Within r²SCAN+rVV10, SO₂F₂ (Fmm2, No. 42) is found to have a shear modulus of 8 GPa and a Young's modulus of 19 GPa.
Mg₂Fe₂O₅ (P-3m1, No. 164) was studied in r2SCAN, where its K0 equals 96 GPa.
Within r2SCAN, PbAl₂O₄ (Ama2, No. 40) is found to have a ΔEf of -2.71 eV per atom.
ScSbO₄ (P2/c, No. 13) was studied in r2SCAN, where its ΔEf equals -2.56 eV per atom.
Within r2SCAN, WBeB (Cmcm, No. 63) is found to have an average volume per atom of 10.3 Å^3/atom.
KSr₂Ni₂O₆ (P1, No. 1) was studied in r²SCAN+U (remark: the magnetic order is undecided), where its largest atomic magnetic moment equals 1.95 Bohr magnetons, its magnetisation μ0M equals 0.16 T and its energy of the lowest non-ferromagnetic order relative to the ferromagnetic state equals -1 meV per magnetic atom.
Sc4B3Bi (Cm) was studied in r2SCAN, where its magnetic moment per atom equals 0.00 μB/atom.
The (101) facet of AgAs₂P (I-42d, No. 122) was studied in r²SCAN+rVV10 (remark: may be polar), where its specific surface energy equals 0.54 J/m².
Ca₂Si (Fm-3m, No. 225) was studied in HSE06, where its HSE06 frequency of the strongest IR mode equals 225 cm⁻¹, its HSE06 integrated intensity of the strongest infrared band equals 1705 km/mol per formula unit, its summed intensity of all IR-active modes per unit volume with the HSE06 hybrid functional equals 18.49 km/mol per Å³, its fraction of the total IR intensity in the strongest line (HSE06) equals 100 % and its highest zone-centre vibrational wavenumber from HSE06, excluding the LO shift equals 225 cm⁻¹.
Within r²SCAN+U, Ca₄MgO₅ (R-3m, No. 166) is found to have a ρ_calc of 3.42 g/cc.
Sn₆SiO₈ (F-43m, No. 216) was studied in r²SCAN+rVV10, where its ΔEf equals -1.72 eV per atom.
WMo₆Re₂C₉ (P-62m, No. 189) was studied in r2SCAN, where its average volume per atom equals 10.2 Å^3/atom.
HgSiI₂F₆ (P-1, No. 2) was studied in r2SCAN, where its magnetic moment per atom equals 0.00 μB/atom.
Within r2SCAN, Na2Ga2Te3 (C2/m) is found to have a shear modulus of 16 GPa and a Young's modulus of 38 GPa.
When CoSi2 (Fm-3m) is measured, the density is 4.95 g/cm³ (cubic) and the cohesive energy is 341.1 kcal/mol (latent heat of sublimation). fluorite-type CoSi₂ (Fm-3m, No. 225) was studied in r2SCAN, where its ρ_calc equals 5.09 g/cc, its energy above the lowest-energy combination of other phases equals -82 meV per atom, its cohesive energy Ec equals 5.09 eV per atom and its Fermi-level density of states equals 0.32 per eV per atom.
Within G0W0 from r²SCAN, AlN (Fm-3m) is found to have a minimum vertical band gap from one-shot GW with spin-orbit coupling of 8.00 eV and a calculated minimum direct gap minus fundamental gap from G0W0 with spin-orbit coupling of 1.11 eV.